Formula	Symmetry	System	Functional	Remark	Result
Bi4Cl4S3Se	Pm	-	rev-vdW-DF2	-	hole mass (harmonic mean over directions) 0.806 m_e
HfAu5	Cmmm	(010) surface, 18.1 Å film	MS-PBEl	-	work function 4.89 eV
K2S3Se5Sn4	P1	-	PET-MAD-S 1.6 (machine-learned potential)	-	formation energy -0.74 eV per atom
Pt7Sn3	C2/m	(100) surface, 15.2 Å film	DFT (PBEsol)	-	surface energy 1.07 J/m²
Cd2S3Se3Zn4	P3m1	P_S (site 1 of 3), 1 of 12 replaced	r2SCAN+rVV10	-	substitution energy 2.19 eV
elemental iron (Fe)	P6/mmm	(10-10) face, 4.5-Å-thick slab	SCAN+rVV10	-	density of states within about 0.2 eV of the Fermi level 0.664 states/eV per atom; spin polarisation near the Fermi level -51.08 %; largest spin moment on one atom 2.998 μB
AgCoCu6	P4/mmm	Va_Co⁰, 32-atom supercell, elemental reference states	PET-OMat-S (machine-learned potential)	-	formation energy 0.49 eV
AlPd5Ta	P4/mmm	Pd_Ta⁰, 28-atom simulation cell	DFT (r2SCAN)	-	density of states within about 0.4 eV of the Fermi level 0.317 states/eV per atom
Ba3Rh	Cmcm	(110) face, 12.2-Å-thick slab	DFT (r2SCAN)	-	density of states within about 0.2 eV of the Fermi level 0.945 states/eV per atom
Gd2CuO4	I4/mmm	-	PBEsol+DMFT	-	largest lasting moment of a d shell in the paramagnet 0.219 μB; largest instantaneous moment of a d shell 0.787 μB; mass enhancement of the quasiparticles 1.925
AsB2Ga4N4P	Cm	-	vdW-DF-cx	doubtful	electron effective mass 0.21 electron masses
calcium metaniobate (CaNb2O6)	C2/m	-	DFT (PBEsol)	-	lowest optical phonon at the zone centre (negative if imaginary) 139.7 cm⁻¹
BiMnO5V	P1	Ti_V, 1 of 4 replaced	DFT (r2SCAN)	-	net spin moment of the cell 1 μB; largest spin moment on one atom 4.244 μB
Bi2O2Sr5	P4/mmm	Lu_Sr (12-fold site), 1 of 20 replaced	DFT (LDA)	-	calculated widest gap near the Fermi level 0.408 eV; calculated gap between filled and empty levels 0.000 eV
HfS2Se6Sn3	Pm	Te_S (next to 3 Sn), 1 of 8 replaced	r2SCAN+D3(BJ)	-	substitution energy 0.74 eV
BaYAgTe3	Cmcm	Sb substituting for Te (3-fold site), 1 in 18	DFT (r2SCAN)	doubtful	substitution energy 2.02 eV
La3O7Sb	Cmcm	O_i⁰, 44-atom simulation cell	HISS	-	calculated widest gap near the Fermi level 5.466 eV; calculated gap between filled and empty levels 5.466 eV
PtNi4	I4/m	neutral H interstitial, 30-atom cell	hybrid DFT (HSE06)	doubtful: the cells may be in different spin or electronic states, so their differences needn't come from the stated change	density of states within about 0.4 eV of the Fermi level 0.298 states/eV per atom; spin polarisation near the Fermi level -33.59 %; net spin moment of the cell 23.62 μB; largest spin moment on one atom 1.138 μB
Br4Cs5H	Fmmm	Se_Br (site 2 of 2), 1 of 12 replaced	DFT (r2SCAN)	-	lattice constant a 7.303 Å; lattice constant b 7.224 Å; lattice constant c 35.87 Å; change in volume per atom 0.880 %
C5GeSi5Sn	P3	-	DFT (PBEsol)	-	calculated widest gap near the Fermi level 1.685 eV; calculated gap between filled and empty levels 1.685 eV
BaZnSe2	P42/m	-	MACE-MPA-0 (machine-learned potential)	-	bulk modulus 24 GPa
AlLaZn	Pnma	(100) face, 11.5-Å-thick slab	DFT (PBEsol)	-	surface energy 1.33 J/m²
BFeTa	P-62m	(10-10) face, 5.1-Å-thick slab	PBEsol+SOC	-	work function 3.92 eV
O8SiTi3	P2/m	Va_O⁰ (site 2 of 4), 48-atom simulation cell	LC-ωPBE	doubtful	calculated widest gap near the Fermi level 6.056 eV